First-principles data

| formula | symmetry | system | functional | remark | result |
|---|---|---|---|---|---|
| Fe7Ga3 | C2/m, no. 12 | - | r²SCAN | - | incompressibility 152 GPa |
| Cu3O7Sr2Y | Pmmm, no. 47 | - | r²SCAN | - | E_form -2.1 eV per atom |
| Al2SiTe | I-42d, no. 122 | - | r²SCAN | - | volume per atom 26 Å³/atom |
| InLiO6Si2 | C2/c, no. 15 | - | HSE | - | E_form -2.5 eV per atom |
| calcite-type vanadium borate | R-3c, no. 167 | - | r2SCAN+U | - | MFP above which phonons contribute half of κL at 300 K from the Boltzmann transport equation with r²SCAN+U 42.8 nm; four-phonon contribution to the total scattering rate of heat-carrying phonons at 300 K (BTE, r2SCAN+U) 3.4 % |
| (30-31) B2LuMn3 surface | P6/mmm, no. 191 | - | r²SCAN | - | specific surface energy 2.3 J/m^2 |
| orthorhombic silver chromate | - | - | r2SCAN+rVV10 | - | rigidity modulus 13 GPa; Young's modulus of elasticity 37 GPa |
| VZnAl2 | P4/mmm | - | r²SCAN | - | volume per atom 14 Å³/atom |
| Co4FeGa2V | P4/mmm, no. 123 | - | r²SCAN | - | incompressibility 194 GPa |
| BaLaMgO6Ru | F-43m, no. 216 | gap: HSE06, wavelength: 390, period: 100, width: 30, height: 150 | r2SCAN with the gap of HSE06, with independent particles | - | refractive index n of the film at 390 nm 2.55; thin-film extinction coefficient (k) at λ = 390 nm 0.60 |
| CuGaGeTe4 | I-4, no. 82 | - | r2SCAN+rVV10 | - | E_form -0.2 eV per atom |
| AlOZr3 | Pm-3m, no. 221 | - | r2SCAN+rVV10 | - | ρ 6.06 g/cm³; signed distance to the hull of all other phases (positive above) 157 meV/atom; cohesive energy Ec 6.18 eV per atom; DOS(EF) 1.01 per eV per atom |
| Li5Tl2 | R-3m, no. 166 | - | the Boltzmann equation for a metal (r2SCAN, scaled by Ziman's formula, with PBEsol's spin-orbit correction) | - | phonon contribution to the resistivity at 77 K from Ziman's formula with the r2SCAN functional and any spin-orbit coupling (SOC) correction 4.60 μΩ-cm |
| AlIn3N4 | Cm, no. 8 | - | r2SCAN+rVV10 | - | incompressibility 157 GPa |
| GaPdY | Pnma, no. 62 | - | r2SCAN with the coupling to phonons | - | electronic specific heat coefficient γ calculated with r2SCAN 5.82 mJ/(mol K²) |
| AsCd2Ge2P3 | C2, no. 5 | - | r²SCAN | - | lattice contribution to the thermal conductivity at 300 K, maximized over direction (Boltzmann equation, r2SCAN functional) 11.27 W/(m K) |
| Li4TeO5 | P-1 | (001) surface | r²SCAN | may be polar | specific surface energy 1.1 J/m^2 |
| RbSc(SeO3)2 | R-3 | - | r²SCAN | - | ρ 3.88 g/cm³; cohesive energy Ec 4.49 eV per atom |
| Pb2SSe | R-3m, no. 166 | temperature: 600, bands: hse06, doping: 20 | Boltzmann transport at a constant relaxation time (r2SCAN's bands fitted to HSE06's, with spin-orbit coupling) | - | thermopower at 600 K for electron doping of 10²⁰ cm⁻³ within the constant scattering time approximation -98 μV K⁻¹; n-type conductivity mass at 600 K and a doping level of 10²⁰ cm⁻³ 0.18 m_0; n-type Fermi surface complexity factor Nv*K* at 10²⁰ cm⁻³ and 600 K 3.1; maximum n-type power factor at 600 K (τ = 10 fs) 15.1 μW/(cm K²); doping-optimised n-type power factor along the most favourable axis at 600 K for a 10 fs scattering time 15.2 μW/(cm K²); peak σS² along the most favorable axis relative to σS² along the least favorable axis at equal n-type doping (600 K) 1.0 |
| AlGaMgTe4 | I-4, no. 82 | - | Boltzmann equation in r2SCAN | - | ratio of coherence conductivity κc to total lattice thermal conductivity κL at 300 K (BTE with the r2SCAN functional) 0.79 %; max/min LTC anisotropy at 300 K (DFT-r2SCAN + BTE) 1.36; minimum over directions of the lattice thermal conductivity κl at 300 K from r2SCAN Boltzmann transport 4.58 W/(m K); mean relative phonon linewidth at 300 K (r2SCAN) 0.9 %; average lattice thermal conductivity at 300 K from the Boltzmann transport equation with r2SCAN 5.12 W/(m K) |
| AgCuGaInTe4 | I-4, no. 82 | - | HSE06+D3 | - | E_form -0.3 eV per atom |
| Cu3S2Se2Ta | Cmm2, no. 35 | - | ensemble Monte Carlo (on r2SCAN's valleys corrected by HSE06) | - | electron drift velocity at 100 kV/cm 0.34 10⁷ cm/s |
| double perovskite barium lutetium tantalate | - | - | HSE | - | ion-clamped dielectric constant 4.10; lowest zone-center optical phonon frequency -46 cm⁻¹; wavenumber of the highest vibrational mode at the Brillouin zone center with TO–LO splitting 836 cm⁻¹ |
| rock-salt calcium oxide | Fm-3m, no. 225 | - | r2SCAN for the defects, against the other code's G0W0 band edges | - | p-type doping limit above the G0W0 VBM 0.57 eV; n-type doping limit below the G0W0 CBM 0.20 eV |